First-principles data

formula, symmetry, system, method, remark, formation energy [eV/atom]
VAg3, Pm-3m, -, HSE, doubtful: it includes the strain energy of another functional's geometry, 0.09
Sr2Co3Ag4, Fmmm, -, LDA, not the ground state; doubtful: it includes the strain energy of another functional's geometry, 0.16
BaZnGa2Ge, F222, F222-ordered, r²SCAN, -, -0.42
SbPSe, P4/nmm, -, r²SCAN, -, 0.22
Cs3PoF, Pm-3m, -, r²SCAN, -, -1.87
AgAuIn4, Amm2, -, MACE-MPA-0 (machine-learned potential), -, -0.06
Sr2ZrSnO6, C2/m, -, SevenNet-0 (machine-learned potential), -, -2.78
Sc4RhCo2Cd, R-3m, -, GGA-PBEsol, -, -0.44
Sr2SnSb2, Immm, -, vdW-DF3-opt1, doubtful: it includes the strain energy of another functional's geometry, -0.82
Sc2AlBN4, P-6m2, -, RPA@r²SCAN, -, -0.81
Mg4In2AsPN8, Pm, -, PET-OMat-S (machine-learned potential), -, -0.56
AgAu4Sn, F-43m, -, rMS-RPBEl, -, 0.01